{"formula": "RbCu2Zn2As3", "sg": "P-4m2", "xc": "AM05", "average DOS within approximately ±0.2 eV of the Fermi level [states/eV per atom]": 0.448}
{"formula": "fluorite-type nickel disilicide", "xc": "PBEsol", "average DOS within approximately ±0.2 eV of the Fermi level [states/eV per atom]": 0.299, "⟨v_F⟩ [10⁵ m/s]": 6.641}
{"formula": "tetragonal CaBaP", "sg": "P4/nmm", "xc": "PBEsol+D3(BJ)", "average DOS within approximately ±0.2 eV of the Fermi level [states/eV per atom]": 1.021}
{"formula": "trigonal Al₆Cu₃Co", "sg": "P3m1", "case": "under uniaxial strain of -1.5% in the [1-100] direction", "xc": "TPSS", "average DOS within approximately ±0.2 eV of the Fermi level [states/eV per atom]": 0.193}
{"formula": "NbTiMoTe6", "sg": "P3m1", "xc": "LDA", "average DOS within approximately ±0.2 eV of the Fermi level [states/eV per atom]": 0.536}
{"formula": "In4BN4Sb", "sg": "R3m", "xc": "optB88-vdW", "average DOS within approximately ±0.2 eV of the Fermi level [states/eV per atom]": 0.128}
{"formula": "CoRuAgCu", "sg": "Pmm2", "xc": "PBEsol+SOC", "average DOS within approximately ±0.2 eV of the Fermi level [states/eV per atom]": 1.123, "maximum site-projected spin moment [μB]": 1.569, "magnitude of the largest atomic orbital magnetic moment [μB]": 0.140}
{"formula": "orthorhombic Ir₄FeRu", "sg": "Pmmm", "xc": "LDA", "average DOS within approximately ±0.2 eV of the Fermi level [states/eV per atom]": 1.003, "spin polarisation of the electronic states near the Fermi level [%]": -1.66, "maximum site-projected spin moment [μB]": 1.527, "orbital magnetic moment μ_L of the most magnetic species [μB]": 0.087}
{"formula": "tetragonal Al₅Cu₄Mn", "sg": "P4/mmm", "xc": "r2SCAN", "average DOS within approximately ±0.2 eV of the Fermi level [states/eV per atom]": 0.260, "spin polarisation of the electronic states near the Fermi level [%]": -8.41, "maximum site-projected spin moment [μB]": 2.635}
{"formula": "Ir3Ni2Cu", "sg": "P3m1", "xc": "BLYP", "average DOS within approximately ±0.2 eV of the Fermi level [states/eV per atom]": 1.310}
{"formula": "cubic AgHfF₆", "sg": "Fm-3m", "xc": "r2SCAN-L", "average DOS within approximately ±0.2 eV of the Fermi level [states/eV per atom]": 0.729}
{"formula": "orthorhombic Bi₂SnSr₂", "sg": "Immm", "xc": "r2SCAN", "average DOS within approximately ±0.2 eV of the Fermi level [states/eV per atom]": 0.389}
{"formula": "tetragonal Pb₄Cu₂VZr", "sg": "P4mm", "xc": "SOGGA", "average DOS within approximately ±0.2 eV of the Fermi level [states/eV per atom]": 0.654, "spin polarisation of the electronic states near the Fermi level [%]": 22.22, "maximum site-projected spin moment [μB]": 2.246}
{"formula": "tetragonal Ga₄Ta₂Sc", "sg": "I4/mmm", "case": "-0.75% biaxial strain parallel to (001)", "xc": "r2SCAN+SOC", "average DOS within approximately ±0.2 eV of the Fermi level [states/eV per atom]": 0.345, "ΔE vs. the undeformed cell [meV atom⁻¹]": 1.827, "average in-plane normal stress (+ tensile, − compressive) [GPa]": -2.287}
{"formula": "tetragonal AlIr₆Zr", "sg": "P4/mmm", "xc": "WC", "average DOS within approximately ±0.2 eV of the Fermi level [states/eV per atom]": 0.863}
{"formula": "rhombohedral Ni₃IrTi₄", "sg": "R-3m", "xc": "WC", "average DOS within approximately ±0.2 eV of the Fermi level [states/eV per atom]": 1.259}
{"formula": "monoclinic Ga₄InP₂N₂Sb", "sg": "Cm", "xc": "BLYP", "average DOS within approximately ±0.2 eV of the Fermi level [states/eV per atom]": 0.115}
{"formula": "MoCo3Si4", "sg": "R3", "case": "-1.5% biaxial strain in the (10-10) plane", "xc": "GAM", "average DOS within approximately ±0.2 eV of the Fermi level [states/eV per atom]": 0.792}
{"formula": "rhombohedral Co₂Sc₄Li", "sg": "R-3m", "case": "cell parameters taken from LiSc₄Ir₂", "xc": "PBEsol", "average DOS within approximately ±0.2 eV of the Fermi level [states/eV per atom]": 0.972, "G_VRH [GPa]": 13.19, "polycrystalline Young's modulus (Hill) [GPa]": 36.92, "C11 [GPa]": 77.29, "C12 [GPa]": 47.54, "C13 [GPa]": 57.91}
{"formula": "trigonal PdCo₂Ni", "sg": "P3m1", "xc": "PBEsol", "average DOS within approximately ±0.2 eV of the Fermi level [states/eV per atom]": 0.937, "⟨v_F⟩ [10⁵ m/s]": 3.361, "spin polarisation of the electronic states near the Fermi level [%]": -61.14, "maximum site-projected spin moment [μB]": 1.720, "orbital magnetic moment μ_L of the most magnetic species [μB]": 0.083, "G_VRH [GPa]": 95.92}
{"formula": "Gd2BiO2", "sg": "I4/mmm", "case": "+4.5% shear strain between [100] and [001]", "xc": "BEEF-vdW", "average DOS within approximately ±0.2 eV of the Fermi level [states/eV per atom]": 0.145, "spin polarisation of the electronic states near the Fermi level [%]": -13.94, "maximum site-projected spin moment [μB]": 6.743}
{"formula": "tetragonal BiLa₂As", "sg": "P4/mmm", "case": "at 0.5 GPa", "xc": "PBEsol", "average DOS within approximately ±0.2 eV of the Fermi level [states/eV per atom]": 0.119}
{"formula": "orthorhombic TaZr₂Ge₆", "sg": "C222", "xc": "HSE06", "average DOS within approximately ±0.2 eV of the Fermi level [states/eV per atom]": 0.250}
{"formula": "orthorhombic Ni₂Pt₃CoSi₃", "sg": "Imm2", "case": "under uniaxial strain of +1.5% in the [001] direction", "xc": "PBEsol", "average DOS within approximately ±0.2 eV of the Fermi level [states/eV per atom]": 0.707, "ΔE vs. the undeformed cell [meV atom⁻¹]": 1.843, "uniaxial normal stress (compression negative) [GPa]": 2.815}